Simulation summary

Formula, Method, Remark, Result
substitutional O on the Se site in a freestanding puckered GeSe monolayer, r2SCAN+rVV10, not checked against measurements, neutral-state formation energy with gaseous O₂ and solid selenium as the reference phases -1.49 eV
Cr on Mo's site in free-standing monolayer 2H-MoS2, r2SCAN+rVV10, not checked against measurements, neutral formation energy with elemental references body-centred cubic chromium and molybdenum 1.13 eV
substitutional Sb on the W site in freestanding 2H-WSe₂ monolayer, rev-vdW-DF2, not checked against measurements, formation energy when neutral (from solid Sb and bcc W) 4.47 eV
interstitial of O within the atomic layer of free-standing single-layer BiOCl, rev-vdW-DF2, the same atoms are lower as another defect; not checked against measurements, formation energy of the neutral defect relative to gas-phase O₂ 1.99 eV
Zr_W + H adatom pair in a suspended 2H-WS₂ monolayer, r2SCAN+rVV10, the same atoms are lower as another defect; not checked against measurements, "formation energy when neutral (from hcp Zr, H2 gas and bcc W) -0.34 eV"
Sn-site Bi in free-standing 1T-SnS₂ single layer, HSE06, "a lower bound, as the guest's own compounds aren't counted; not checked against measurements", "E_f(q = 0), Sn-rich, μ_Bi = μ(solid Bi) 1.64 eV; E_f(q = 0), S-rich, μ_Bi = μ(solid Bi) 0.28 eV"
P_Se in free-standing monolayer penta-PdSe₂, HSE06, a hybrid suits the metal reservoir poorly; not checked against measurements, formation energy when neutral (from black P and solid Se) 0.69 eV
Ga-substitutional Cd in freestanding ML GaSe, rev-vdW-DF2, not checked against measurements, formation energy when neutral (from hcp Cd and solid Ga) 1.16 eV
an adatom of S on free-standing monolayer 2H-MoTe2, rev-vdW-DF2, not checked against measurements, E_form of the neutral defect relative to bulk α-S 0.97 eV
an adatom of Sc on free-standing monolayer h-BN, HSE06, not checked against measurements, neutral formation energy referenced to hcp Sc 3.51 eV
Se-substitutional I in freestanding ML InSe, r2SCAN+rVV10, depends on the cell's size; not checked against measurements, "charge-neutral formation energy, solid I and solid Se references 1.65 eV"
Ga-substitutional In in freestanding ML GaS, rev-vdW-DF2, "a lower bound, as the guest's own compounds aren't counted; not checked against measurements", "E_f(q = 0), Ga-rich, μ_In = μ(solid In) 0.40 eV; E_f(q = 0), S-rich, μ_In = μ(solid In) -0.88 eV"
S-site Br in free-standing 1T-PtS₂ single layer, rev-vdW-DF2, "a lower bound, as the guest's own compounds aren't counted; not checked against measurements", "E_f(q = 0), Pt-rich, μ_Br = μ(solid Br) 0.49 eV; E_f(q = 0), S-rich, μ_Br = μ(solid Br) 0.98 eV"
extra Au atom on the surface of free-standing puckered monolayer GeS, r2SCAN+rVV10, not checked against measurements, "E_form (neutral, fcc Au reference) 1.88 eV"
substitutional Os on the Mo site in freestanding 2H-MoSe₂ monolayer, rev-vdW-DF2, not checked against measurements, E^f[D^0] with hcp Os and bcc Mo as reservoirs 2.82 eV
Ti on Zr's site in free-standing monolayer 1T-ZrS2, rev-vdW-DF2, not checked against measurements, formation energy when neutral (from hcp Ti and hcp Zr) 0.95 eV
Sn-site Ga in free-standing 1T-SnSe₂ single layer, rev-vdW-DF2, "a carrier spreads over the cell; a lower bound, as the guest's own compounds aren't counted; not checked against measurements", "E_f(q = 0), Sn-rich, μ_Ga = μ(solid Ga) 0.70 eV; E_f(q = 0), Se-rich, μ_Ga = μ(solid Ga) -0.11 eV"
zirconium occupying one nitrogen site in a single layer of β-ZrNCl in vacuum, rev-vdW-DF2, depends on the cell's size; the same atoms are lower as another defect; not checked against measurements, formation energy when neutral (from hcp Zr and N2 gas) 7.41 eV
Pt-site W in free-standing 1T-PtSe₂ single layer, rev-vdW-DF2, "a lower bound, as the guest's own compounds aren't counted; not checked against measurements", "formation energy of the neutral defect, Pt-rich, relative to body-centred cubic W 1.43 eV; formation energy of the neutral defect, Se-rich, relative to body-centred cubic W 0.55 eV"
OH on an outer site of N in free-standing monolayer MoSi2N4, HSE06, not checked against measurements, "formation energy when neutral (from O2 gas, H2 gas and N2 gas) 0.10 eV"
Re on Hf's site beside a vacancy of S in free-standing monolayer 1T-HfS2, rev-vdW-DF2, "a lower bound, as the guest's own compounds aren't counted; not checked against measurements", "formation energy of the neutral defect (Hf-rich, Re from hcp Re) 4.86 eV; formation energy of the neutral defect (S-rich, Re from hcp Re) 2.50 eV"
isolated H adatom on free-standing single-layer antimonene (β phase), rev-vdW-DF2, not checked against measurements, formation energy of the neutral defect relative to gas-phase H₂ 1.07 eV